monoclinic C17H15BrO2 (P21) / r²SCAN+rVV10 / density-of-states mass of conduction electrons 6.0 m_0 / conduction-band effective DOS at 300 K 3.6e+20 cm^-3 / energy separation to the next conduction band 0.00 eV / valence-band hole effective mass 8.0 m_0 / effective hole mass for density of states calculations 5.0 m_0 / effective density of states for holes at T = 300 K 2.8e+20 cm^-3
cubic RhZnBa2O6 (Fm-3m) / r²SCAN / density-of-states mass of conduction electrons 1.6 m_0 / conduction-band effective DOS at 300 K 5.1e+19 cm^-3 / ΔE to next CB (same spin) 0.29 eV / valence-band hole effective mass 2.4 m_0 / effective hole mass for density of states calculations 4.0 m_0 / effective density of states for holes at T = 300 K 2e+20 cm^-3
trigonal HgBiCsCl6 (P312) / r²SCAN+rVV10 / density-of-states mass of conduction electrons 1.2 m_0 / conduction-band effective DOS at 300 K 3.3e+19 cm^-3 / energy separation to the next conduction band 1.16 eV / valence-band hole effective mass 30 m_0 / effective hole mass for density of states calculations 23 m_0 / effective density of states for holes at T = 300 K 2.8e+21 cm^-3
tetragonal C8H16O4 (I4) / r²SCAN+rVV10 / density-of-states mass of conduction electrons 2.0 m_0 / conduction-band effective DOS at 300 K 7.1e+19 cm^-3 / energy separation to the next conduction band 0.44 eV / valence-band hole effective mass 1.9 m_0 / effective hole mass for density of states calculations 8.7 m_0 / effective density of states for holes at T = 300 K 6.4e+20 cm^-3
trigonal PtCdCl6 (P-31c) / r²SCAN+rVV10 / density-of-states mass of conduction electrons 12 m_0 / conduction-band effective DOS at 300 K 1.1e+21 cm^-3 / energy separation to the next conduction band 0.00 eV / valence-band hole effective mass 3.1 m_0 / effective hole mass for density of states calculations 9.1 m_0 / effective density of states for holes at T = 300 K 6.9e+20 cm^-3
monoclinic Hg2Cs2Te2S (C2/m) / r²SCAN+rVV10 / density-of-states mass of conduction electrons 0.61 m_0 / conduction-band effective DOS at 300 K 1.2e+19 cm^-3 / energy separation to the next conduction band 1.45 eV / valence-band hole effective mass 0.67 m_0 / effective hole mass for density of states calculations 1.0 m_0 / effective density of states for holes at T = 300 K 2.6e+19 cm^-3
Be3(PO4)2 (C2/c) / r²SCAN / density-of-states mass of conduction electrons 0.53 m_0 / conduction-band effective DOS at 300 K 9.7e+18 cm^-3 / energy separation to the next conduction band 0.89 eV / valence-band hole effective mass 7.5 m_0 / effective hole mass for density of states calculations 11 m_0 / effective density of states for holes at T = 300 K 9.7e+20 cm^-3
monoclinic TmK2SbTe4 (P2/m) / r²SCAN+rVV10 / density-of-states mass of conduction electrons 0.32 m_0 / conduction-band effective DOS at 300 K 4.5e+18 cm^-3 / energy separation to the next conduction band 0.66 eV / valence-band hole effective mass 0.93 m_0 / effective hole mass for density of states calculations 3.2 m_0 / effective density of states for holes at T = 300 K 1.4e+20 cm^-3
Cs2TaNiSe4 (C2/c) / r²SCAN+rVV10 / density-of-states mass of conduction electrons 12 m_0 / conduction-band effective DOS at 300 K 9.8e+20 cm^-3 / ΔE to next CB (same spin) 0.00 eV / spin splitting between the conduction band edges 1.05 eV / valence-band hole effective mass 7.0 m_0 / effective hole mass for density of states calculations 6.0 m_0
triclinic ZnRbBP2O8 (P-1) / r²SCAN / density-of-states mass of conduction electrons 0.56 m_0 / conduction-band effective DOS at 300 K 1.1e+19 cm^-3 / energy separation to the next conduction band 2.05 eV / valence-band hole effective mass 20 m_0 / effective hole mass for density of states calculations 17 m_0 / effective density of states for holes at T = 300 K 1.8e+21 cm^-3
trigonal Bi3SCl7 (P3m1) / r²SCAN+rVV10 / density-of-states mass of conduction electrons 0.97 m_0 / conduction-band effective DOS at 300 K 2.4e+19 cm^-3 / energy separation to the next conduction band 0.58 eV / valence-band hole effective mass 4.7 m_0 / effective hole mass for density of states calculations 11 m_0 / effective density of states for holes at T = 300 K 8.8e+20 cm^-3
hexagonal V3Sr5O12Br (P63/m) / r²SCAN / density-of-states mass of conduction electrons 14 m_0 / conduction-band effective DOS at 300 K 1.3e+21 cm^-3 / energy separation to the next conduction band 0.00 eV / valence-band hole effective mass 4.3 m_0 / effective hole mass for density of states calculations 8.6 m_0 / effective density of states for holes at T = 300 K 6.4e+20 cm^-3
tetragonal C4H2P2OCl4 (P-421m) / r²SCAN+rVV10 / density-of-states mass of conduction electrons 8.8 m_0 / conduction-band effective DOS at 300 K 6.6e+20 cm^-3 / energy separation to the next conduction band 0.00 eV / valence-band hole effective mass 15 m_0 / effective hole mass for density of states calculations 18 m_0 / effective density of states for holes at T = 300 K 1.9e+21 cm^-3
monoclinic V2NdK3O8 (P21/m) / r²SCAN / density-of-states mass of conduction electrons 13 m_0 / conduction-band effective DOS at 300 K 1.1e+21 cm^-3 / energy separation to the next conduction band 0.03 eV / valence-band hole effective mass 12 m_0 / effective hole mass for density of states calculations 17 m_0 / effective density of states for holes at T = 300 K 1.7e+21 cm^-3
monoclinic Fe3BaTl2F12 (C2/m) / r²SCAN+U / density-of-states mass of conduction electrons 12 m_0 / conduction-band effective DOS at 300 K 1.1e+21 cm^-3 / ΔE to next CB (same spin) 0.06 eV / spin splitting between the conduction band edges 0.09 eV / valence-band hole effective mass 28 m_0 / effective hole mass for density of states calculations 13 m_0
orthorhombic RaSi6ON8 (Imm2) / r²SCAN / density-of-states mass of conduction electrons 1.3 m_0 / conduction-band effective DOS at 300 K 3.6e+19 cm^-3 / energy separation to the next conduction band 0.43 eV / valence-band hole effective mass 2.5 m_0 / effective hole mass for density of states calculations 2.8 m_0 / effective density of states for holes at T = 300 K 1.1e+20 cm^-3
K2NiF4-type MnSr2O4 / r²SCAN+U / density-of-states mass of conduction electrons 1.5 m_0 / conduction-band effective DOS at 300 K 4.7e+19 cm^-3 / ΔE to next CB (same spin) 1.06 eV / valence-band hole effective mass 2.2 m_0 / effective hole mass for density of states calculations 4.2 m_0 / effective density of states for holes at T = 300 K 2.2e+20 cm^-3
SrFe3(CO3)4 (R3) / r²SCAN+U / density-of-states mass of conduction electrons 8.0 m_0 / conduction-band effective DOS at 300 K 5.7e+20 cm^-3 / ΔE to next CB (same spin) 0.03 eV / effective hole mass for density of states calculations 26 m_0 / effective density of states for holes at T = 300 K 3.4e+21 cm^-3 / E(VB) − E(VB−1) in the spin channel of the valence-band maximum 0.01 eV
monoclinic WSiO5 (C2/c) / r²SCAN / density-of-states mass of conduction electrons 2.6 m_0 / conduction-band effective DOS at 300 K 1.1e+20 cm^-3 / energy separation to the next conduction band 0.24 eV / valence-band hole effective mass 3.0 m_0 / effective hole mass for density of states calculations 5.9 m_0 / effective density of states for holes at T = 300 K 3.6e+20 cm^-3
triclinic C20H26N4 (P-1) / r²SCAN+rVV10 / density-of-states mass of conduction electrons 3.7 m_0 / conduction-band effective DOS at 300 K 1.8e+20 cm^-3 / energy separation to the next conduction band 0.24 eV / valence-band hole effective mass 5.4 m_0 / effective hole mass for density of states calculations 4.7 m_0 / effective density of states for holes at T = 300 K 2.6e+20 cm^-3
Rb2BeO2 (C2/m) / r²SCAN / density-of-states mass of conduction electrons 0.46 m_0 / conduction-band effective DOS at 300 K 7.9e+18 cm^-3 / energy separation to the next conduction band 2.65 eV / valence-band hole effective mass 8.9 m_0 / effective hole mass for density of states calculations 10 m_0 / effective density of states for holes at T = 300 K 8.4e+20 cm^-3
triclinic CdRbGeP2 (P-1) / r²SCAN+rVV10 / density-of-states mass of conduction electrons 0.83 m_0 / conduction-band effective DOS at 300 K 1.9e+19 cm^-3 / energy separation to the next conduction band 0.52 eV / valence-band hole effective mass 1.0 m_0 / effective hole mass for density of states calculations 1.8 m_0 / effective density of states for holes at T = 300 K 6.2e+19 cm^-3
hexagonal NbTa3S6 (P6322) / r²SCAN / density-of-states mass of conduction electrons 2.4 m_0 / conduction-band effective DOS at 300 K 9.4e+19 cm^-3 / ΔE to next CB (same spin) 0.33 eV / valence-band hole effective mass 0.20 m_0 / effective hole mass for density of states calculations 0.20 m_0 / effective density of states for holes at T = 300 K 2.2e+18 cm^-3
tetragonal CaBa3Se4 (P4/mmm) / r²SCAN+rVV10 / density-of-states mass of conduction electrons 0.68 m_0 / conduction-band effective DOS at 300 K 1.4e+19 cm^-3 / energy separation to the next conduction band 0.00 eV / valence-band hole effective mass 0.83 m_0 / effective hole mass for density of states calculations 2.3 m_0 / effective density of states for holes at T = 300 K 9e+19 cm^-3
tetragonal TaCu2AgSe4 (P-42m) / r²SCAN+rVV10 / density-of-states mass of conduction electrons 1.1 m_0 / conduction-band effective DOS at 300 K 2.9e+19 cm^-3 / energy separation to the next conduction band 0.51 eV / valence-band hole effective mass 0.79 m_0 / effective hole mass for density of states calculations 1.4 m_0 / effective density of states for holes at T = 300 K 4.2e+19 cm^-3
LaCrO4Br (C2/m) / r²SCAN / density-of-states mass of conduction electrons 12 m_0 / conduction-band effective DOS at 300 K 1e+21 cm^-3 / energy separation to the next conduction band 0.00 eV / valence-band hole effective mass 1.2 m_0 / effective hole mass for density of states calculations 8.2 m_0 / effective density of states for holes at T = 300 K 5.9e+20 cm^-3
ferroelectric strontium bismuth niobate / r²SCAN / density-of-states mass of conduction electrons 2.0 m_0 / conduction-band effective DOS at 300 K 7.2e+19 cm^-3 / energy separation to the next conduction band 0.02 eV / valence-band hole effective mass 3.8 m_0 / effective hole mass for density of states calculations 4.0 m_0 / effective density of states for holes at T = 300 K 2e+20 cm^-3
orthorhombic HfSr2O4 (Pbam) / r²SCAN / density-of-states mass of conduction electrons 0.62 m_0 / conduction-band effective DOS at 300 K 1.2e+19 cm^-3 / energy separation to the next conduction band 0.47 eV / valence-band hole effective mass 2.5 m_0 / effective hole mass for density of states calculations 2.9 m_0 / effective density of states for holes at T = 300 K 1.3e+20 cm^-3
BiAl2BO6 (C2/c) / r²SCAN / density-of-states mass of conduction electrons 3.2 m_0 / conduction-band effective DOS at 300 K 1.4e+20 cm^-3 / energy separation to the next conduction band 0.79 eV / valence-band hole effective mass 2.4 m_0 / effective hole mass for density of states calculations 4.1 m_0 / effective density of states for holes at T = 300 K 2.1e+20 cm^-3
layered LiFeSO5H / r²SCAN+U / density-of-states mass of conduction electrons 24 m_0 / conduction-band effective DOS at 300 K 3e+21 cm^-3 / ΔE to next CB (same spin) 0.01 eV / effective hole mass for density of states calculations 19 m_0 / effective density of states for holes at T = 300 K 2.1e+21 cm^-3 / E(VB) − E(VB−1) in the spin channel of the valence-band maximum 0.09 eV
monoclinic Tl5Br2Cl3 (C2/m) / r²SCAN+rVV10 / density-of-states mass of conduction electrons 0.37 m_0 / conduction-band effective DOS at 300 K 5.6e+18 cm^-3 / energy separation to the next conduction band 1.20 eV / valence-band hole effective mass 0.53 m_0 / effective hole mass for density of states calculations 0.53 m_0 / effective density of states for holes at T = 300 K 9.6e+18 cm^-3
tetragonal Hg2Cs3Cl7 (I4/mmm) / r²SCAN+rVV10 / density-of-states mass of conduction electrons 0.50 m_0 / conduction-band effective DOS at 300 K 9e+18 cm^-3 / energy separation to the next conduction band 1.45 eV / valence-band hole effective mass 0.73 m_0 / effective hole mass for density of states calculations 2.0 m_0 / effective density of states for holes at T = 300 K 7.3e+19 cm^-3